Computed values

Q: What does HSE06 hybrid DFT give for Sr2Cu2InSi [No. 99] (remark: without LO-TO splitting)?
A: The highest optical phonon frequency at Γ is 255 cm^-1.

Q: What does DFT (PBEsol) give for RuCu5 [No. 155] (remark: without LO-TO splitting)?
A: The highest optical phonon frequency at Γ is 267 cm^-1.